Simulation summary

Fe (Im-3m), cleavage through a sheet of Cu on Fe sites in the (110) plane, 4.55 Cu per nm² or 1 per 4 primitive cells of the plane, neutral cell, cut between atomic planes 1.97 Å apart / GGA-PBEsol (remark: not checked against measurements) / relaxed work of separation (both faces together) 5.38 J/m²
CH3CHCHC on the Si-terminated (111) surface of C54-phase TiSi2 / optB88-vdW//rev-vdW-DF2 (remark: the same calculation in rev-vdW-DF2 missed its lab check) / formation energy (against CH4(g) and H2(g)) 3.81 eV
bare Si(100), with buckled dimers (p(2×2)), reaction PCl3 → PCl2* + Cl*, 1.18 nm² cell / optB88-vdW//r2SCAN+rVV10 (remark: not checked against measurements) / reaction energy (from the separated reactants to the adsorbed products) -3.13 eV
α-quartz silica (P3_221, trigonal), Te_O, M_tot = 1 μ_B at q = +1, M_tot = 0 μ_B at q = 0 / HISS (remark: such barriers missed their lab check, and real ones can be far lower) / classical capture barrier from the configuration-coordinate curves (hole capture at charge 0) 1.85 eV / Marcus capture barrier (hole capture at charge 0) 1.65 eV
gas-phase dissociation TaCl4(OCH2CF3)⁺ (rearranged) → TaCl4 + OCH2CF3⁺ (rearranged) / ωB97M-V//ωB97X-D3(BJ) (remark: not checked against measurements) / dissociation energy at 0 K 1.78 eV
Cl_O defect in a-In-Ga-Zn-O with a cation ratio of In:Ga:Zn = 5:1:3, where the host O had bonds of 1.79 Å to Ga, 1.88 Å to Zn and 2.10 Å to In / DD-PBE0 (remark: a learned potential made the glass; not checked against measurements; one site in one model) / transition level below conduction band (+1/-1) -0.69 eV
single Mo adatom on W(110) with 0.25 ML Ru substituted into the top layer / r2SCAN+rVV10 (remark: the added element's arrangement is assumed) / distance to the nearest Ru atom (at its lowest site) 2.36 Å / height above the clean surface's outermost atom (at its lowest site) 1.62 Å / Bader charge (at its lowest site) 0.05 e / magnitude of its Hirshfeld spin moment (at its lowest site) 0.00 μB
otherwise H-covered 4H-SiC(0001) with bilayer steps, reaction H(g) + CH3* → CH2* + H2(g) (abstraction by a radical) at a surface C atom at a step's edge, a neighbouring C bears H, 2.62 nm² cell / HSE06-D3(BJ)//r2SCAN+rVV10 (remark: r2SCAN+rVV10 missed its lab check on barriers) / activation barrier (from the adsorbed state) 0.29 eV / transition-state energy (relative to the separated reactants) 0.28 eV / reverse barrier (from the adsorbed products) 0.64 eV / overall barrier (largest rise from any state to a later one, desorption included) 0.29 eV
SrTiO3-based perovskite alloy with 1 Y on the Ti sublattice and 1 F on the O sublattice per 4 formula units, 0 K clamped monodomain response, lowest-energy atomic arrangement found, zero-stress geometry in P1, axes apc ≤ bpc ≤ cpc / GGA-PBEsol (remark: the same calculation in r2SCAN+rVV10 missed its lab check; the cell is polar, so this may be a frozen ferroelectric's response; omits the quantum motion that keeps real SrTiO3 non-polar) / mean static permittivity 48.5 / static permittivity along a 82.2 / static permittivity along b 35.0 / static permittivity along c 28.3
amorphous Al2O3 with a surface fluorine density of 7.2 nm⁻², Cl atom (bonded to Ta; Cl-Ta 2.26 Å; one of 2 alike) of intact adsorbed TaCl5, at a coverage of 0.90/nm² / r2SCAN+rVV10 (remark: one small patch, and a learned potential made the glass; the surface is metastable, as it has a lower form; a bond of the surface opens) / height above the adsorbate-free surface's top heavy atom 2.3 Å
gas-phase reaction Zr(NMe2)3(StBu) → Zr(NMe2)3 + StBu / ωB97M-V//PBE0-D3(BJ) (remark: not checked against measurements) / bond dissociation enthalpy at 298 K 381.9 kJ/mol / Gibbs energy of reaction at 298 K and 1 bar 327 kJ/mol / Gibbs energy of reaction at 500 K and 1 bar 287 kJ/mol / Gibbs energy of reaction at 700 K and 1 bar 247 kJ/mol
free-standing h-BN monolayer with one N2 molecule on it and a four-atom pore (one N and its three neighbours removed) whose 6 edge atoms are replaced by O / HSE06-D3(BJ) on r2SCAN+rVV10 geometries (remark: r2SCAN+rVV10 missed its lab check on the few such cases measured) / adsorption energy (in its physisorption well, negative if bound) -0.136 eV
low-density non-crystalline InGaZnO4 (mass density 5.24 g/cm³), In atom (neighbours O at 2.09, 2.12, 2.13, 2.16 and 2.26 Å; nearest metal In at 3.16 Å; 4.21 Å from the defect) at an O vacancy (charge +1; the missing O was bonded to 2 Ga and 1 Zn; nearest metals Ga at 1.8 Å, Ga at 1.8 Å, Zn at 2.2 Å, Ga at 3.2 Å and In at 3.4 Å) / r²SCAN (remark: not checked against measurements; a learned potential made the glass; this method's Ga and In couplings were 30 to 70% too small in two measured radicals; the isotropic part lacks core polarization; this form is never the stable one in HSE06) / isotropic ¹¹⁵In hyperfine coupling 113 MHz / principal ¹¹⁵In hyperfine value (smallest in size) 109 MHz / principal ¹¹⁵In hyperfine value (middle in size) 109 MHz / principal ¹¹⁵In hyperfine value (largest in size) 121 MHz
m-zirconia, Te_O, most stable geometry for each charge state / HSE (remark: the supercell may bias an open shell's anisotropy; not checked against measurements) / transition level above the valence band top at a hydrostatic volume change of -1.5% (0/-1) 4.947 eV / transition level above the valence band top at a hydrostatic volume change of +1.5% (0/-1) 4.888 eV / transition level above the valence band top at -2% biaxial strain in the (001) plane (0/-1) 4.992 eV / transition level above the valence band top at +2% biaxial strain in the (001) plane (0/-1) 4.886 eV / transition level above the valence band top at -1% strain under uniaxial stress along [100] (0/-1) 4.951 eV / transition level above the valence band top at +1% strain under uniaxial stress along [100] (0/-1) 4.870 eV
gas-phase NbO2(OH) fragmentation yielding NbO2 and OH / ωB97M-V//ωB97X-D3(BJ) (remark: not checked against measurements) / bond dissociation energy at 0 K 5.02 eV
amorphous oxide with a metal composition of In:Ga:Zn = 1:1:2, Zn atom (bonded to 4 O; 3.75 Å from the defect) at an O vacancy (charge 0; the missing O was bonded to 1 Ga and 2 Zn; nearest metals Ga at 1.5 Å, Zn at 1.6 Å, Zn at 1.7 Å, Zn at 3.2 Å and Ga at 3.3 Å) / LAK on r2SCAN geometries (remark: such values missed their lab check; a learned potential made the glass) / quadrupole coupling C_Q of ⁶⁷Zn 26.6 MHz